Crystal  Symmetry  System  Method  Remark  Result
Ag2CuAl4  Imm2  neutral V_{Al} defect (next to 5 Ag, 3 Al and 4 Cu), supercell size: 35 atoms  HSE06 hybrid DFT  -  mean density of states in a window of roughly ±0.4 eV centred on EF 0.287 states/eV per atom
Fe4GaGe3  R3  neutral Fe vacancy (next to 6 Fe, 2 Ga and 5 Ge), 32-atom cell  DFT (PBEsol)  -  mean density of states in a window of roughly ±0.4 eV centred on EF 0.840 states/eV per atom; electron spin polarization in an energy window around EF -49.50 %; total spin moment ms of the cell 18.29 μ_B; maximum atom-resolved spin moment 1.666 μ_B
Sc3IrGa3  C2/m  -  r²SCAN+SOC  -  mean density of states in a window of roughly ±0.4 eV centred on EF 0.611 states/eV per atom
Rh10GeAs4  C2/m  -  HSE06 hybrid DFT  -  mean density of states in a window of roughly ±0.4 eV centred on EF 0.310 states/eV per atom
Nb3N2  R-3c  neutral Nb vacancy, 40-atom cell  HSE06 hybrid DFT  -  mean density of states in a window of roughly ±0.4 eV centred on EF 0.286 states/eV per atom
Sr2Pt4Ga3Sn  P-4m2  -  r²SCAN+SOC  -  mean density of states in a window of roughly ±0.4 eV centred on EF 0.473 states/eV per atom
Pd3As  P1  -  r²SCAN+SOC  -  mean density of states in a window of roughly ±0.4 eV centred on EF 0.412 states/eV per atom
Ti2TaNbC4  Pmmm  neutral V_{C} defect (next to 2 Nb, 2 Ta and 2 Ti), supercell size: 32 atoms  r²SCAN+SOC  -  mean density of states in a window of roughly ±0.4 eV centred on EF 0.283 states/eV per atom
CaMgAl  P-62m  In substituting for Al (next to 6 Ca and 3 Mg), 1 in 9  TM  -  mean density of states in a window of roughly ±0.4 eV centred on EF 0.519 states/eV per atom
Pd2MgAl  P4/mmm  -  LAK  -  mean density of states in a window of roughly ±0.4 eV centred on EF 0.364 states/eV per atom
monoclinic Nb6C5  C2/m  Ta substituting for Nb (site 1 of 2), 1 in 18  DFT (PBEsol)  -  mean density of states in a window of roughly ±0.4 eV centred on EF 0.340 states/eV per atom
Ta5S8  C2/m  -  r²SCAN+D3(BJ)  -  mean density of states in a window of roughly ±0.4 eV centred on EF 0.316 states/eV per atom
Ca4Pt3  R-3m  -  DFT (PBEsol)  -  mean density of states in a window of roughly ±0.4 eV centred on EF 0.344 states/eV per atom
B2 FeAl  -  Ti_{Al} defect, site fraction 1/16  r2SCAN meta-GGA  doubtful  mean density of states in a window of roughly ±0.4 eV centred on EF 0.564 states/eV per atom; electron spin polarization in an energy window around EF -34.61 %; total spin moment ms of the cell 10.68 μ_B; maximum atom-resolved spin moment 2.020 μ_B
NbW2MoTe8  P3m1  Sc substituting for W (site 1 of 2), 1 in 6  vdW-DF-cx  -  mean density of states in a window of roughly ±0.4 eV centred on EF 0.459 states/eV per atom
AgCuZnGeTe4  I-4  Cd_{Ag} defect, dopant: Cd, 20%  DFT (PBEsol)  -  mean density of states in a window of roughly ±0.4 eV centred on EF 0.204 states/eV per atom